non-crystalline In-Ga oxide of metal composition In:Ga = 1:5, O atom (neighbours Ga at 1.86 Å (which has 4 O), Ga at 1.94 Å (6 O), In at 2.13 Å (6 O)), sample 8, generated by quenching, no defect introduced, smeared by 1 eV, energy axis anchored to the peak position measured for ZnO / r²SCAN with a full core hole (remark: not checked against measurements; a learned potential made the glass) / O K-edge absorption cross section at the 1st of 3 peaks 0.86 Mb / cross section at the 2nd of 3 maxima in the O K-edge NEXAFS 1.21 Mb / O K-edge NEXAFS cross section at the 3rd of 3 maxima 0.37 Mb
non-crystalline In–Ga–Zn oxide with [In]:[Ga]:[Zn] = 4:1:1, O atom (bonded to 4 In; 2.90 Å from the defect) at an O vacancy with one H 2.9 Å away (charge -1; as H on metal; the missing O was bonded to 3 In and 1 Zn; the metals nearest to the vacant site are In at 1.9 Å, In at 2.1 Å, Zn at 2.2 Å, In at 2.2 Å and In at 3.6 Å) / LAK on r²SCAN geometries (remark: such values missed their lab check; a learned potential made the glass; it may ionize in a larger cell; metals trap two of the electrons, and in HSE06 such forms are almost never as stable as charge +1) / ¹⁷O quadrupole coupling constant (C_Q) 0.99 MHz
non-crystalline In-Zn oxide of metal composition In:Zn = 5:1, O atom (neighbours Zn at 1.89 Å (which has 4 O), In at 2.06 Å (5 O), In at 2.16 Å (4 O), In at 2.45 Å (6 O); 2.31 Å from the defect) at an O vacancy holding one H (charge +1; as H on metal; the missing O was bonded to 3 In; nearest metals In at 2.1 Å, In at 2.3 Å, In at 2.4 Å, Zn at 3.1 Å and In at 3.8 Å) / HSE06 ΔSCF on r²SCAN geometries (remark: not checked against measurements; a learned potential made the glass; without the cell's charged background, about 0.2 eV higher per unit of positive charge) / O 1s XPS binding energy shift vs. the mean over O atoms in the defect-free film 0.72 eV
W Σ3 (112)[1-10] symmetric tilt grain boundary (bcc), loaded normal to the GB at 0 K, lateral dimensions fixed, 20-site bicrystal, minimum width 2.7 Å, GB spacing 13 Å, 450 eV cutoff, strain relative to the clean bicrystal length, tension positive / RPBE / stress along the loading direction at 0% strain 0.2 GPa / stress along the loading direction at 3% strain 12.6 GPa / stress along the loading direction at 6% strain 22.2 GPa / stress along the loading direction at 9% strain 29.7 GPa / stress along the loading direction at 12% strain 34.8 GPa / stress along the loading direction at 15% strain 38.7 GPa
Ru_i in amorphous As2Se3, charge state q = +3, electron chemical potential at midgap, average over the cells' most stable sites / r²SCAN+rVV10 on r²SCAN geometries (remark: not checked against measurements; a learned potential made the glass; charge or spin leaves the guest in some cells; the guest binds to a flaw of the glass in some cells) / solution energy referenced to bulk Ru 1.81 eV / incorporation energy relative to an isolated Ru atom -4.86 eV
hexafluorobutadiene adsorbed on bare monoclinic HfO2(001), adsorbed as the whole molecule, 0.95 per square nanometre / r²SCAN+rVV10 (remark: the surface is metastable, as it has a lower form; at best metastable, as a reacted form is lower in r2SCAN+rVV10; a bond of the surface opens) / shortest F-Hf bond length between adsorbate and surface 2.35 Å / shortest C-Hf bond length between adsorbate and surface 2.36 Å / shortest C-O bond length between adsorbate and surface 1.33 Å / largest-magnitude change in C-C bond length on adsorption (signed) 0.173 Å / largest change in d(C–F) from the free to the adsorbed molecule 0.166 Å
wet-etch step in which H3PO4 in water breaks the Ga-P bond of the GaP cluster model Ga(OH)2(H2O)-PH2, 2 extra explicit H2O, [etchant] = 1 M, incoming ligand coordinates to the metal first / r²SCAN-D4/SMD//B3LYP-D4 (remark: this method missed its lab check; includes the metal's uptake of water; the metal may hold too few waters) / ΔG_RC relative to isolated reactants (T = 25 °C) -37.0 kJ mol⁻¹ / Gibbs free energy of the first transition state (Ga-O bond formation) relative to the separated reactants at 25 °C -1.0 kJ mol⁻¹ / G(first intermediate) − G(separated reactants) at 25 °C (intermediate with the bond intact and a new non-water group on the metal) -52.7 kJ mol⁻¹ / free energy of the second transition state (2 hydrogen transfers) with respect to the isolated reactants at 25 °C -3.2 kJ mol⁻¹ / Gibbs free energy of the second intermediate (bond intact, new non-water ligand on the metal) relative to the separated reactants at 25 °C -29.0 kJ mol⁻¹ / free energy of the product complex with respect to the isolated reactants at 25 °C -34.2 kJ mol⁻¹
gallium aluminum phosphide Ga3AlP4 (space group P-43m, No. 215), Cr_Al, alloy with an ordered atomic arrangement / r²SCAN with HSE06 band edges (remark: this method missed its lab check on levels) / zero-phonon line energy E_ZPL for capture of a hole by the defect with charge -1 1.37 eV / Franck–Condon relaxation energy on hole trapping by the -1 charge state 0.18 eV / avg. phonon energy (h⁺ capture at q = -1) 29 meV / lower limit of the Huang-Rhys parameter for hole capture at q = -1 6.3 / classical activation barrier to radiationless hole capture at a centre of charge -1 1.93 eV / emission linewidth at room temperature for hole capture by the -1 charge state 0.24 eV
monolayer HfSSe on monolayer HfS2, Se-Hf-S from the bottom, in AbC BcA stacking, site letters run upward, cations lowercase and anions uppercase, layers constrained to equal in-plane lattice constants / DFT-LDA (remark: not checked against measurements) / energy difference ΔE from the AbC AbC configuration 38.65 meV per unit cell / interlayer spacing d (between the facing atomic planes) 3.032 Å / electrostatic potential difference (vacuum above minus vacuum below) 67.5 mV / interlayer shear mode (SM) frequency for rigid layers 8.4 cm^-1 / out-of-plane rigid-layer mode frequency 29.9 cm^-1
non-crystalline In-Zn oxide of metal composition In:Zn = 1:1, O atom (bonded to 3 In at 2.08 to 2.15 Å), defect-free, melt-quenched sample 6 / r²SCAN with semicore states (remark: such values missed their lab check; a learned potential made the glass) / ¹⁷O quadrupole coupling constant (C_Q) 5.36 MHz
non-crystalline In–Ga–Zn oxide with [In]:[Ga]:[Zn] = 2:1:3, O atom (bonded to 1 In, 2 Ga and 1 Zn; 3.18 Å from the defect) at interstitial H (charge -1; as a hydroxyl; nearest metals Zn at 2.5 Å, Zn at 2.5 Å, In at 2.7 Å, Ga at 2.7 Å and Zn at 3.2 Å) / LAK on r²SCAN geometries (remark: such values missed their lab check; a learned potential made the glass; it may ionize in a larger cell; metals trap two of the electrons, and in HSE06 such forms are almost never as stable as charge +1) / ¹⁷O quadrupole coupling constant (C_Q) -1.30 MHz
splitting of AlF2(H2O)-OAl(OH)2(H2O) (Al2O3 model cluster) at the Al–O bond by H2O2 (its O–O bond remaining unbroken) under aqueous conditions, 3 extra explicit H2O, [etchant] = 1 M, incoming ligand coordinates to the metal first / r²SCAN-D4/SMD//B3LYP-D4 (remark: this method missed its lab check; the change with temperature is unreliable; the metal has fewer neighbors than in many solids, so may react far more easily than its film; the metal may hold too few waters; ωB97M-V's barriers on metals are below measured ones; forms with a further bridge, which can be much lower, were left out) / log10 k (Eyring, per bond, k in s⁻¹, 80 °C, 1 M etchant) 4.4
otherwise Cl-covered Si(001)-2×1, reaction Si2Cl6(g) → Si2Cl5* + Cl* (dissociative adsorption) at the two atoms of one dimer (bare Si and bare Si), 2.36 nm² cell / transition-state theory on r²SCAN+rVV10 (remark: this method missed its lab check on barriers) / log10 of the barrier-crossing rate in s⁻¹ per vacant site from the gas phase at 400 °C and 1 Torr 0.4 / log10 of the barrier-crossing rate in s⁻¹ per vacant site from the gas phase at 600 °C and 1 Torr 0.4 / log10 of the barrier-crossing rate in s⁻¹ per vacant site from the gas phase at 800 °C and 1 Torr 0.4 / log10 of the barrier-crossing rate in s⁻¹ per vacant site from the gas phase at 1000 °C and 1 Torr 0.5 / lg(k/s⁻¹) for passage over the barrier from the adsorbed state at 400 °C 8.2 / lg(k/s⁻¹) for passage over the barrier from the adsorbed state at 600 °C 9.1
InGaZnO4 in the amorphous state, O atom (bonded to 1 In, 1 Ga and 1 Zn; 2.67 Å from the defect) at interstitial H (charge +1; as a hydroxyl; nearest metals Ga at 2.6 Å, In at 2.7 Å, In at 2.7 Å, Ga at 3.0 Å and Zn at 3.4 Å) / HSE06 on r²SCAN geometries (remark: such values missed their lab check; a learned potential made the glass; includes a lasting rearrangement of the glass) / ¹⁷O quadrupole coupling constant (C_Q) 5.60 MHz
In2O3 in the amorphous state, O atom (bonded to 3 In; 3.45 Å from the defect) at an O vacancy (charge +2; the missing O was bonded to 4 In; nearest metals In at 2.1 Å, In at 2.1 Å, In at 2.6 Å, In at 3.0 Å and In at 3.5 Å) / HSE06 on r²SCAN geometries (remark: such values missed their lab check; a learned potential made the glass) / ¹⁷O quadrupole coupling constant (C_Q) 5.53 MHz
interstitial Zn near the interface of amorphous SiO2 on amorphous InGaZnO4 (model 2), 0.7 Å into the amorphous SiO2 from interface 1, bonded to 4 O at charge +2, bonded to 4 O at charge 0 / TASK (remark: one site in one model; a metastable level in HSE06; includes a wider rearrangement of the stack; the same calculation in HSE06 missed its lab check) / (+1/0) charge transition level above the VBM of amorphous InGaZnO4 1.36 eV
formation of NH2* and H* from NH3* on the Rh(211) slab with EtCp preadsorbed at a surface density of 1.7 nm⁻², periodic surface cell of 1.78 square nanometres / harmonic transition-state theory on optB88-vdW//rev-vdW-DF2 (remark: the same calculation in rev-vdW-DF2 missed its lab check on clean surfaces' barriers) / log10(k_f/s⁻¹) at 200 °C 3.2 / log10(k_f/s⁻¹) at 300 °C 4.7 / log10(k_f/s⁻¹) at 400 °C 5.8 / log10 of the reverse reaction rate per site in s⁻¹ at unit coverages and 300 °C 1.3
intergranular diffusion of Ru along the Σ5 (210)[001] symmetrical tilt boundary in fcc Ir / RPBE (remark: the same calculation in r2SCAN missed its lab check; not relaxed in its magnetic state) / energy change on segregation from the lowest-energy site in bulk Ir (negative if energetically favourable) -0.02 eV
bare Ta(110), surface Ta atom (bonded to 14 Ta, and to N of the adsorbate; 2.2 Å below the adsorbate-free surface's top heavy atom) beside reacted NF3 (split into N (on Ta) and 3 × F (on Ta)), coverage 0.81 per nm² / PBEsol ΔSCF on r²SCAN+rVV10 geometries (remark: its lab check passed, but had no case like this; other products may be lower) / Ta 4f7/2 core-level binding energy relative to E_F (calibrated against one experimental peak) 22.00 eV / Ta 4f7/2 BE shift from the substrate signal 0.43 eV
non-crystalline In–Ga–Zn oxide with [In]:[Ga]:[Zn] = 1:4:1, Ga atom (bonded to 4 O; 3.91 Å from the defect) at an O vacancy holding two H (charge +2; as one H on metal and a hydroxyl; the missing O was bonded to 2 Ga and 1 Zn; nearest metals Ga at 1.9 Å, Ga at 2.2 Å, Zn at 2.6 Å, Ga at 3.0 Å and Ga at 3.6 Å) / DFT (r2SCAN) (remark: not checked against measurements; a learned potential made the glass; without the cell's charged background, about 0.2 eV higher per unit of positive charge; with the core hole its sign may differ) / Ga 1s XPS binding energy shift (initial-state approximation) referenced to the mean of all Ga sites in the defect-free film 0.24 eV / defect-induced initial-state shift in the Ga 1s binding energy of the same atom -0.03 eV
a free-standing (100) film of 6 cation layers cut from antipolar orthorhombic (Pbca) ZrO2, indexed on a 10.1 × 5.3 × 5.1 Å cell, with 2 HF taken up on each face per 27 Å² cell / one-shot HSE06 on r²SCAN+rVV10 orbitals and geometries (remark: not checked against measurements; the bare film is only metastable) / ΔE_ads per HF vs. the bare slab (exothermic if negative) -2.143 eV
indium(III) phosphide (InP) (space group F-43m, No. 216), ordered alloy with Cd substituting for 1 of 8 In atoms, In7CdP8 (F-43m), uncharged cell, pure shear stress on (111) along [11-2], other stresses zero / DFT (r2SCAN) / separation of the cadmium–phosphorus neighbours most extended by the load when sheared to 38.5% strain 2.644 Å / separation of the cadmium–phosphorus neighbours most extended by the load when sheared to 42% strain 2.672 Å / separation of the cadmium–phosphorus neighbours most extended by the load when sheared to 45.5% strain 2.702 Å
one-electron reductive loss of 3 H2O from aqueous [Cu(H2P2O7)(H2O)5] giving [Cu(H2P2O7)(H2O)2]⁻, ligand, in any protonation state: pyrophosphate / LC-ωPBE-D3(BJ)/SMD//B3LYP-D4 with no outer waters and a literature proton hydration energy (remark: the same calculation in ωB97M-V/SMD missed its lab check; the method's mean absolute error on like measurements is 0.44 V) / standard potential E° vs. SHE 0.57 V
bare Ge(111), with adatoms and rest atoms (2×2), etch step PF3(g) → F (on 1 Ge) + PF2 (on 1 Ge) (PF3 breaking its P-F bond), lateral cell size: 1.66 nm² / RPBE//r²SCAN+rVV10 (remark: not checked against measurements; a lower path may exist) / forward barrier from the adsorbed state 1.14 eV / E_TS (relative to separated reactants) 1.27 eV / energy barrier for the reverse reaction 1.10 eV / overall reaction barrier, taken as the greatest climb from any state to one after it 1.27 eV
amorphous In-Ga-Zn oxide (In:Ga:Zn = 3:2:1), In atom (neighbours O at 2.10, 2.13, 2.17, 2.21, 2.24 and 2.53 Å; nearest metal Ga at 3.02 Å; 5.0 Å from the defect) at an O vacancy with one H 3.4 Å away (charge 0; as H on metal; the missing O was bonded to 2 In and 2 Ga; the metals nearest to the vacant site are Ga at 1.9 Å, In at 2.0 Å, Zn at 2.2 Å, Ga at 2.9 Å and Zn at 3.7 Å) / DFT (r2SCAN) (remark: a learned potential made the glass; this form is never the stable one in HSE06) / local s spin magnetization inside the PAW sphere 0.003 electrons / on-site p spin magnetisation within the PAW radius 0.001 electrons / atomic d spin population ρ_d within the PAW radius 0.000 electrons
reaction NiCl2* → NiCl* + Cl* on Ni-terminated δ-Ni2Si(100) (axes b < a < c) precovered with 5.7 Cl per nm², periodic surface cell of 1.05 square nanometres / harmonic transition-state theory on RPBE//rev-vdW-DF2 (remark: an adsorbed state may be short-lived; the saddle has no imaginary mode on a rigid slab) / log10 of the reverse reaction rate per site in s⁻¹ at unit coverages and 300 °C 3.8
amorphous In-Zn oxide (In:Zn = 2:1), Zn atom (bonded to 4 O at 1.87 to 2.19 Å), defect-free, quenched sample 3 / r²SCAN with semicore states (remark: such values missed their lab check; a learned potential made the glass) / nuclear quadrupole coupling constant C_Q of ⁶⁷Zn 35.9 MHz
bare CoSi2(111), ending in a Si-Co-Si trilayer, ordered monolayer of the carboxylic acid C11H5F17O2 (R-COOH → RCOO* + ½ H2, R = 1H,1H,2H,2H-perfluorodecyl), molecular coverage 3.28 nm⁻², 2 per periodic cell / rev-vdW-DF2 (remark: this kind of calculation missed its lab check; such changes were mostly too negative) / WF shift vs. uncoated substrate -0.34 eV
beryllium and germanium co-doped GaN, hexagonal BN-like polymorph with planarity enforced, 4.17% and 4.17% of cation sites respectively, zero external stress, random alloy modelled by one Ga44Be2Ge2N48 SQS / r²SCAN+rVV10 / cell volume normalized per cation site 21.99 Å3 / c/a lattice parameter ratio 1.446
near-interface O vacancy with N incorporated in an amorphous Al2O3/bixbyite In2O3(001) stack, distance from interface 1 into the amorphous Al2O3: 5.2 Å / DFT (r2SCAN) (remark: one site in one model; shallow levels aren't counted; the passivant doesn't stay bonded at the defect; the defect moves or rebonds away from this site; includes a wider rearrangement of the stack; a more oxidized form may be more stable; its depth differs with its charge) / q_stable (E_F = E_VBM of bixbyite In2O3) 5 e
non-crystalline In–Ga–Zn oxide with [In]:[Ga]:[Zn] = 2:1:1, O atom (bonded to 3 Ga; 2.57 Å from the defect) at an O vacancy (charge +2; the missing O was bonded to 1 In, 2 Ga and 1 Zn; nearest metals Ga at 2.1 Å, Ga at 2.3 Å, In at 2.7 Å, Ga at 3.0 Å and Zn at 3.0 Å) / HSE06 on r²SCAN geometries (remark: such values missed their lab check; a learned potential made the glass; includes a lasting rearrangement of the glass) / ¹⁷O quadrupole coupling constant (C_Q) 5.78 MHz
bare Re(0001), ordered monolayer of the amine C8H19N (R-NH2 → RNH2*, R = octyl), 3.81 molecules per nm², 1 per cell / BEEF-vdW on rev-vdW-DF2 geometries (remark: this kind of calculation missed its lab check; such changes were mostly too negative) / WF shift vs. uncoated substrate -2.60 eV